Mo(110) whose terrace holds 3.6 F atoms per nm², etch step *MoF2 + *F → MoF3(g) (the Mo is an adatom, and takes F from the terrace), 1.12 nm² supercell; rev-vdW-DF2//r2SCAN+rVV10 (remark: not checked against measurements; a structure isn't fully relaxed; its electronic state is in doubt; the open-shell product is less sure); product desorption energy 4.10 eV
the reaction OSiO* → SiO* + O* on Ru(0001); rev-vdW-DF2 (remark: not checked against measurements); reaction energy with each species adsorbed separately -0.19 eV
beta-silicon nitride (No. 176), As_Si, charge -3, atom: N with 2 Si at 1.70 to 1.71 Å and 1 As at 1.95 Å, 1.8 Å from the defect; r2SCAN; QTAIM atomic charge of N in the ground state -2.04 e; Δq_Bader(N) relative to the pristine bulk 0.27 e
yttrium and gadolinium co-doped monoclinic ZrO2 (P21/c) on 6.25% and 6.25% of cation sites respectively, with 3.12% of O sites vacant for charge compensation, zero external stress, random alloy modelled by one Zr28Y2Gd2O62 SQS; r2SCAN+rVV10 (remark: not checked against measurements); mean optical dielectric constant 4.72